## YScIn2N4 (yttrium scandium indium nitride) [P4mm, no. 99]
AM05 results
computed bandgap energy: 0.53 eV

## 1T-TiS2 [P-3m1]
HSE12s results
computed Eg^dir: 1.316 eV

## Zn5CdS4Te2 [Cm, no. 8]
DFT (r2SCAN) results
volume per atom: 23.2 A^3/atom

## AlO [Imm2], on the lattice of GaO
DFT-PBEsol results
remark: without LO-TO splitting
top zone-centre optical mode: 631 cm⁻¹

## Mg2HgZn2Se5 (magnesium mercury zinc selenide) [I-4m2, no. 119], at 1.5 GPa
DFT (r2SCAN) results
remark: without LO-TO splitting
top zone-centre optical mode: 344 cm⁻¹

## CsNaHgF6 (cesium sodium mercury fluoride) [P312, no. 149]
SOGGA results
volume per atom: 20.8 A^3/atom

## cubic ZnSe, under uniaxial strain of +0.5% in the [110] direction
DFT (r2SCAN) results
isotropic average of the lattice thermal conductivity tensor at 300 K: 18.35 W/mK
Tr(κL)/3 at 300 K with zero isotopic mass variance: 19.49 W/mK
experiment: unstrained ZnSe (cubic, F-43m): thermal conductivity = 18 W/(m K) (single crystal)

## Hg4Zn2S3Se3 [P3m1, no. 156], ε_biax = -0.75% in the (0001) plane
DFT (r2SCAN) results
lattice strain perpendicular to the (0001) planes: 0.591 %

## CaHfSe3 [P-1]
hybrid DFT (HSE06) results
computed Eg^dir: 1.100 eV

## ScCuSe2 (scandium copper selenide) [Pnma, no. 62]
DFT (r2SCAN) results
electron effective mass m*: 0.79 m0

## Li3VTe4 [P-43m]
DFT-PBEsol results
orientationally averaged effective hole mass (harmonic average): 1.057 m0
c11: 18.67 GPa
c12: 2.32 GPa
c44: -0.05 GPa

## Sc4AsSe3 [Cmmm, no. 65], ε_biax = +3% in the (001) plane
DFT-PBEsol results
wavenumber of the lowest-lying optical phonon at the Brillouin zone centre (negative if imaginary): 77.12 cm⁻¹

## Ti3S2Se4 [P3m1, no. 156]
r2SCAN+rVV10 results
heat of formation: -1.41 eV/atom

## SrCuRuGe2 (strontium copper ruthenium germanide) [I-4m2, no. 119]
DFT (r2SCAN) results
volume per atom: 19.0 A^3/atom

## CuSiP2 [P-4m2, no. 115]
revTPSS results
heat of formation: -0.09 eV/atom

## Zn3GeAl [P6_3mc, no. 186]
DFT-PBEsol results
volume per atom: 15.6 A^3/atom